First-principles data

When a La atom occupying a Hf lattice site next to a W atom occupying a Hf lattice site in monoclinic HfO$_{2}$ [P2$_{1}$/c, No. 14] (in its lowest form at each charge) is calculated with r2SCAN meta-GGA (remark: the supercell may bias an open shell's anisotropy; not checked against measurements), the slope of the formation energy with tensile biaxial strain in the (001) plane (charge 0) is -182 meV/% and the slope of the formation energy with tensile strain under uniaxial stress along [100] (charge 0) is -64 meV/%. When Mo on In's site next to interstitial O in bixbyite In2O3 [Ia-3] (in its lowest form at each charge) is calculated with r2SCAN meta-GGA (remark: the supercell may bias an open shell's anisotropy; not checked against measurements), the slope of the formation energy with tensile biaxial strain in the (001) plane (charge 0, minimum over orientations) is -26 meV/%, the slope of the formation energy with tensile biaxial strain in the (001) plane (charge 0, maximum over orientations) is -11 meV/%, the slope of the formation energy with tensile strain under uniaxial stress along [110] (charge 0, minimum over orientations) is -38 meV/% and the slope of the formation energy with tensile strain under uniaxial stress along [110] (charge 0, maximum over orientations) is 31 meV/%. When a Zr atom occupying a Si lattice site next to an interstitial Li atom in alpha-quartz SiO$_{2}$ (in its lowest form at each charge) is calculated with r2SCAN meta-GGA (remark: the supercell may bias an open shell's anisotropy; not checked against measurements), the slope of the formation energy with tensile biaxial strain in the (001) plane (charge 0) is -252 meV/%, the slope of the formation energy with tensile strain under uniaxial stress along [100] (charge 0, minimum over orientations) is -142 meV/% and the slope of the formation energy with tensile strain under uniaxial stress along [100] (charge 0, maximum over orientations) is -33 meV/%. We ran DD-r2SCAN on a Mg atom occupying a Si lattice site next to a P atom occupying a Si lattice site in β-Si$_{3}$N$_{4}$ (in its lowest form at each charge) (remark: the supercell may bias an open shell's anisotropy; not checked against measurements) and found that its slope of the formation energy with tensile biaxial strain in the (001) plane (charge +1, Fermi level at the valence band top) is -178 meV/%, its slope of the formation energy with tensile strain under uniaxial stress along [100] (charge +1, Fermi level at the valence band top, minimum over orientations) is -71 meV/% and its slope of the formation energy with tensile strain under uniaxial stress along [100] (charge +1, Fermi level at the valence band top, maximum over orientations) is -26 meV/%.